Simulation summary

According to PET-OMAD-S (machine-learned potential), SnAu₂Te₃(100) in #44 (6.8 Å thick film) has a surface energy of 0.21 J/m2. According to LDA, Cd₂STe(11-20) in #160 (4.4 Å thick film) has a surface energy of 0.31 J/m2. At the SevenNet-0 (machine-learned potential) level, the (001) surface of ZrGaH3 in Cmcm (8.2 Å film) (remark: doubtful: the cell's symmetry or starting geometry may have kept it from a lower structure) shows a surface energy of 0.70 J/m2. At the PBE level, SnPb₂Se₃(100) in #71 (10.7 Å thick film) (remark: doubtful: it includes the strain energy of another functional's geometry) shows a surface energy of 0.38 J/m2. According to MACE-MPA-0 (machine-learned potential), the (11-20) surface of SnC in P3m1 (7.2 Å film) has a surface energy of 0.70 J/m2. According to RPBE, α-lithium oxide(111) (10.5 Å thick film) has a surface energy of 0.53 J/m2. At the r2SCAN level, a (110)-oriented surface of AlN (aluminum nitride) in #216 (6.2 Å thick film) shows a surface energy of 2.49 J/m2. In the lab, Zr (α (hcp), P63/mmc) shows a mean surface energy of 1.9 J/m². At the r2SCAN level, hcp zirconium(11-20) (9.7 Å thick film) (remark: doubtful: it includes the strain energy of another functional's geometry) shows a surface energy of 1.75 J/m2. At the MACE-MPA-0 (machine-learned potential) level, IrRhO₄(010) in #65 (12.7 Å thick film) shows a surface energy of 0.80 J/m2. According to LDA, the (10-10) surface of TiNbC2 in R-3m (4.5 Å film) (remark: doubtful: it includes the strain energy of another functional's geometry) has a surface energy of 4.53 J/m2. At the SevenNet-0 (machine-learned potential) level, Hf₂CSi(100) in #44 (7.7 Å thick film) shows a surface energy of 1.98 J/m2. At the MACE-MPA-0 (machine-learned potential) level, Al₂GaLa₂As(010) in #44 (4.3 Å thick film) shows a surface energy of 0.85 J/m2. According to PET-OMat-S (machine-learned potential), a (11-20)-oriented surface of MgSiO₃ (magnesium metasilicate) in #161 (7.3 Å thick film) has a surface energy of 0.87 J/m2. According to PBEsol, the (100) surface of SnSiO4 in P-421m (6.7 Å film) has a surface energy of 1.08 J/m2. At the LAK level, InGaSb₂(11-20) in #156 (9.1 Å thick film) (remark: doubtful: it includes the strain energy of another functional's geometry) shows a surface energy of 0.39 J/m2. According to SevenNet-0+D3(BJ) (machine-learned potential), ZnCdMg₂S₄(11-20) in #156 (8.1 Å thick film) has a surface energy of 0.70 J/m2. At the PET-MAD-S 1.6 (machine-learned potential) level, AlGa₂As₂Sb(11-20) in #156 (6.3 Å thick film) shows a surface energy of 0.69 J/m2. When Al (Fm-3m) is measured, the mean surface energy is 1.1 J/m² (300 K, approximate). At the PBEsol level, the (311) surface of Al in Fm-3m (8.5 Å film) shows a surface energy of 1.16 J/m2. At the LDA level, a (100)-oriented surface of BPS₄ (boron thiophosphate) in #82 (13.2 Å thick film) (remark: doubtful: it includes the strain energy of another functional's geometry) shows a surface energy of 0.79 J/m2. At the PET-MAD-S 1.6 (machine-learned potential) level, t-tellurium(0001) (13.9 Å thick film) shows a surface energy of 0.50 J/m2. According to r2SCAN, the (001) surface of PdAu2 in I4/mmm (6.0 Å film) has a surface energy of 1.13 J/m2. At the PW91 level, AlGaAs₂(100) in #31 (8.1 Å thick film) (remark: doubtful: it includes the strain energy of another functional's geometry) shows a surface energy of 0.56 J/m2. According to MACE-MPA-0 (machine-learned potential), the (010) surface of HfZrO4 in Cmmm (3.5 Å film) has a surface energy of 1.59 J/m2. According to r2SCAN, SnHgCO(11-20) in #160 (10.9 Å thick film) (remark: doubtful: it includes the strain energy of another functional's geometry) has a surface energy of 1.15 J/m2. At the MACE-MPA-0 (machine-learned potential) level, the (010) surface of Ta2O5 in Cmmm (13.0 Å film) shows a surface energy of 0.69 J/m2. At the PET-OMat-S (machine-learned potential) level, Zn₃Hg₂S₅(11-20) in #160 (5.9 Å thick film) shows a surface energy of 0.25 J/m2. According to MACE-MPA-0 (machine-learned potential), BaCsI₃(010) in #62 (5.2 Å thick film) has a surface energy of 0.11 J/m2. At the r2SCAN level, wurtzite indium antimonide(10-10) in #186 (4.0 Å thick film) (remark: doubtful: it includes the strain energy of another functional's geometry) shows a surface energy of 0.35 J/m2. At the PBEsol level, Al₂AgTi(110) in #123 (8.1 Å thick film) shows a surface energy of 1.52 J/m2. Experimentally, SiO2 (amorphous) has a mean surface energy of 0.259 J/m² (296 K, surface enthalpy, dried precipitated silica gel, heat of solution calorimetry). At the r²SCAN+D3(BJ) level, the (100) surface of stishovite (SiO2) in P42/mnm (10.6 Å film) (remark: doubtful: it includes the strain energy of another functional's geometry) shows a surface energy of 1.66 J/m2. According to PBE, the (001) surface of ZrGeSi in C2/c (11.3 Å film) (remark: doubtful: it includes the strain energy of another functional's geometry) has a surface energy of 1.50 J/m2. Experiment gives Au (fcc, Fm-3m) a mean surface energy of 1.4 J/m². According to PET-OMat-S (machine-learned potential), the (0001) surface of hcp Au in P63/mmc (7.2 Å film) has a surface energy of 0.63 J/m2.